DFT results

crystal	space group	system	functional	remark	stretching force constant between H and C (the nearest C) [eV/Å²]	stretching force constant between H and Si (the nearest Si) [eV/Å²]	stretching force constant between H and Si (the 2nd to 3rd nearest Si) [eV/Å²]	stretching force constant between H and C (the 2nd nearest C) [eV/Å²]	stretching force constant between H and C (the 3rd to 4th nearest C) [eV/Å²]
3C-SiC	F-43m	interstitial H, charge +1	DFT (r2SCAN)	rough, as an atom is too loosely held to be harmonic; its structure depends on the supercell's size	24.7	5.2	3.0	0.2	0.0